DFT results

| compound | space group | case | theory | remark | result |
|---|---|---|---|---|---|
| Hf3NbAg4Ge8 (hafnium niobium silver germanide) | I4mm | - | PET-OMat-S (machine-learned potential) | - | K0 103 GPa |
| CHf2N3Nb2 | P4/mmm | neutral vacancy on the niobium sublattice (V_Nb), relative to the pure elements, supercell of 32 atoms | r²SCAN+rVV10+SOC | - | formation enthalpy 1.83 eV |
| Ta3B4 (tantalum boride) | Immm | tin atom occupying a tantalum lattice site (Sn_Ta) (7-fold site), 1 of 15 replaced | HSE06 hybrid DFT | - | electronic DOS in a window of about ±0.4 eV centered on the Fermi energy 0.226 states/eV per atom |
| Au4AgZn2Al intermetallic | R-3m | neutral vacancy on the gold sublattice (V_Au) (8-fold site), calculated in a cell of 32 atoms | AM05 | - | electronic DOS in a window of about ±0.4 eV centered on the Fermi energy 0.275 states/eV per atom |
| Co3PdNi2 intermetallic | P3m1 | (11-20) slab, 3.8 Å thick layer | SOGGA | - | electronic DOS in a window of about ±0.2 eV centered on the Fermi energy 1.439 states/eV per atom; spin polarization P close to the Fermi level -72.35 %; max. atomic spin moment ms 2.015 μ_B |
| HfTiInN (hafnium titanium indium nitride) | P-3m1 | (11-20) slab, 7.9 Å thick layer | optB88-vdW | doubtful | electronic DOS in a window of about ±0.2 eV centered on the Fermi energy 0.613 states/eV per atom |
| W5Ag2 intermetallic | C2/m | (110) slab, 4.4 Å thick layer | HISS | - | computed bandgap 0.00 eV |
| Ca3PdIn3Ge2 (calcium palladium indium germanide) | P-62m | (10-10) slab, 6.3 Å thick layer | HSE06 hybrid DFT | doubtful: it includes the strain energy of another functional's geometry | E_surf 1.01 J/m² |